{"formula": "Fe2Co", "sg": "I4/mmm", "case": "at 8 GPa", "xc": "r2SCAN", "relative change in volume ΔV/V_0 [%]": -3.679}
{"formula": "YPd2Al", "sg": "P6_3/mmc, No. 194", "case": "under 12 GPa", "xc": "r2SCAN", "relative change in volume ΔV/V_0 [%]": -8.386}
{"formula": "MgAcGeBr", "sg": "R-3m, No. 166", "case": "under 1 GPa", "xc": "r2SCAN+D3(BJ)", "relative change in volume ΔV/V_0 [%]": -3.233}
{"formula": "Sc2Ag3", "sg": "I4/mmm", "case": "at 10 GPa", "xc": "r2SCAN", "relative change in volume ΔV/V_0 [%]": -8.364}